Task: estimate the r²SCAN result for the V_Ta–B complex in hexagonal AlTa₂C (P6₃/mmc) (B coordinated by 2 Al and 4 Ta, one Al atom displaced from its own site onto the Ta sublattice).
Answer: minimum B-Al distance 2.49 Å, minimum B-Ta distance 2.56 Å and off-center displacement of B from the vacancy at the nearest ideal Al site 0.83 Å